Task: estimate the EAM (force field) result for the (100) facet of intermetallic Fe3PtNi2 (C2/m) (film thickness 7.7 Å).
Answer: E_surf 2.1 J/m²

Task: estimate the PBE result for the (100) facet of intermetallic TaV (P21/m) (film thickness 8.3 Å).
Answer: E_surf 2.6 J/m²

Task: estimate the r²SCAN+D4 result for the (11-20) facet of 2H-gallium arsenide (film thickness 10.2 Å) (remark: doubtful: it includes the strain energy of another functional's geometry).
Answer: E_surf 0.8 J/m²
Measurements on GaAs (F-43m) find a surface energy of 0.76 J/m² (single crystal, (110) face, double cantilever beam).

Q: What does MACE-MPA-0 (machine-learned potential) give for the (100) surface of MgZn4O5 (I-4) (7.2 Å film)?
A: The E_surf is 1.7 J/m².

Q: What does PBEsol give for the (11-20) surface of RhCo (R-3m) (3.9 Å film)?
A: The E_surf is 2.7 J/m².

Task: estimate the PET-MAD-S 1.6 (machine-learned potential) result for the (001) surface of Nb5Se2S2 (C2/m) (6.9 Å film).
Answer: E_surf 0.7 J/m²

Q: What does SevenNet-l3i5 (machine-learned potential) give for the (110) facet of B1 zirconium nitride (film thickness 19.3 Å)?
A: The E_surf is 2.3 J/m².

Task: estimate the SCAN result for the (110) facet of rock salt sodium bromide (Fm-3m) (film thickness 6.4 Å) (remark: doubtful: it includes the strain energy of another functional's geometry).
Answer: E_surf 0.3 J/m²
Experimentally, NaBr (Fm-3m) has a surface energy of 0.178 J/m² ((001) face, extrapolated to 0 K, cleavage or contact angle).

Task: estimate the PBE result for the (010) facet of HZO (Cmmm) (film thickness 6.9 Å).
Answer: E_surf 0.7 J/m²

Q: What does PBEsol give for the (0001) facet of intermetallic Mg3Au (P63/mmc) (film thickness 12.8 Å) (remark: doubtful: it includes the strain energy of another functional's geometry)?
A: The E_surf is 1.0 J/m².

Task: estimate the PBEsol result for the (110) facet of chalcopyrite copper gallium diselenide (film thickness 17.7 Å).
Answer: E_surf 0.4 J/m²

Task: estimate the r²SCAN+D3(BJ)-ATM result for the (001) surface of FeSi-type RuSi (P213) (16.6 Å film).
Answer: E_surf 2.5 J/m²

Q: What does PBEsol give for the (111) facet of NaTl-type CdLi (film thickness 7.8 Å) (remark: doubtful: it includes the strain energy of another functional's geometry)?
A: The E_surf is 0.7 J/m².

Q: What does PBEsol give for the (001) facet of intermetallic Co3Pd2 (C2/m) (film thickness 4.1 Å)?
A: The E_surf is 2.3 J/m².

Task: estimate the PET-OMat-S (machine-learned potential) result for the (100) surface of Ge5C (Imm2) (3.8 Å film).
Answer: E_surf 0.7 J/m²

Task: estimate the RPBE result for the (100) facet of silver selenide (Cmcm) (film thickness 4.5 Å) (remark: doubtful: it includes the strain energy of another functional's geometry).
Answer: E_surf 0.1 J/m²